Computed values

Task: estimate the DFT-r2SCAN result for the (116) surface of ScFe2Si2 (space group #139).
Answer: work function 4.32 eV

Task: estimate the DFT-r2SCAN result for the (151) surface of TaGaSi (space group #63).
Answer: work function 4.29 eV

Task: estimate the r2SCAN+rVV10 result for the (01-12) surface of GeTe2 (space group #164).
Answer: work function 5.17 eV

Q: What does DFT-r2SCAN give for the (112) surface of ZrInAl2 (space group #139)?
A: The work function is 3.86 eV.

Q: What does DFT (LDA) give for the (11-22) surface of Zr3N (space group P6322)?
A: The work function is 3.40 eV.

Q: What does DFT-r2SCAN give for the (131) surface of TiGe2 (space group Cmcm)?
A: The work function is 4.47 eV.

Q: What does DFT-r2SCAN give for the (100) surface of FeCo2Ge2As4 (space group #14) (treated as non-magnetic)?
A: The work function is 5.15 eV.

Task: estimate the DFT-PBEsol result for the (107) surface of YNi3P3 (space group I4/mmm) (no spin).
Answer: work function 4.25 eV